clean (110)-oriented RuAl surface, surface Ru atom (bonded to 6 Al and 4 Ru, and to O of the adsorbate; 0.1 Å above the adsorbate-free surface's top heavy atom; one of 4 alike) beside intact adsorbed RuO4, coverage 1.00 per nm² / RPBE ΔSCF on r2SCAN+rVV10 geometries (remark: its lab check passed, but had no case like this; partly dissociated, with a bond stretched by over 18%; at best metastable, as a reacted form is lower) / core-level Ru 3d5/2 binding-energy shift (relative to the substrate's own line) 0.25 eV